Simulation summary

1. omega-phase Ti, As at a substitutional site (As_Ti) (11-fold site), site fraction 1/36: PET-MAD-S 1.6 (machine-learned potential) substitution energy E_sub -1.8 eV
2. La2Zn4SnGe3 [C222], Si substituting for Ge (4-fold site), 1 in 9: PET-MAD-S 1.6 (machine-learned potential) substitution energy E_sub 0.3 eV
3. TaRuRhNi [Pmmm], Pt replacing Ru (Pt_Ru), site fraction 1/8: HSE06 hybrid DFT substitution energy E_sub -0.9 eV
4. Cd3Hg2STe4 [P1], Zn replacing Cd (Zn_Cd) (next to 4 Te), site fraction 1/9: HSE06 hybrid DFT substitution energy E_sub -0.1 eV